## YbMoO4Cl in P-1
r2SCAN meta-GGA results
magnitude of CQ(Cl): 9.13 MHz
highest nuclear quadrupole resonance frequency of chlorine: 4.89 MHz

## RbVP2S7 in C2
r2SCAN+rVV10 results
magnitude of CQ(V): 9.54 MHz
highest nuclear quadrupole resonance frequency of vanadium: 2.03 MHz
P-site Vzz: 3.31 ×10²¹ V/m²
quadrupole asymmetry parameter for phosphorus: 0.31